Crystal, Symmetry, System, Functional, Remark, Result
TaSi₂, "P6₂22, hexagonal", "solute Cd atoms, element-rich limits at μi = μi(pure element) or where a vacancy formation energy reaches zero, other compounds neglected", r2SCAN, this method missed its lab check, "equilibrium activation energy of diffusion by Si vacancies, from its most stable site (Ta-rich) 2.11 eV; equilibrium activation energy of diffusion by Si vacancies, from its most stable site (Si-rich) 2.80 eV"
ZrSi₂, "Cmcm, orthorhombic", "solute Zn atoms, element-rich limits at μi = μi(pure element) or where a vacancy formation energy reaches zero, other compounds neglected", PBEsol on r2SCAN geometries, the same calculation in r2SCAN missed its lab check, "equilibrium activation energy of diffusion by Si vacancies, from its most stable site (Zr-rich) 1.48 eV; equilibrium activation energy of diffusion by Si vacancies, from its most stable site (Si-rich) 2.62 eV"